Calculated properties

According to HSE06+D3, Sc6S2Se2Te5 (space group C2/m) (pressure: 1 GPa) (remark: doubtful: the result may have an error that comes from the set-up or the analysis) has a maximum first-shell Sc–neighbour separation r_max of 2.963 angstrom. At the GGA-PBEsol level, ZrTaMo4 (space group Cmmm) shows a ΔEf of -0.11 eV atom⁻¹.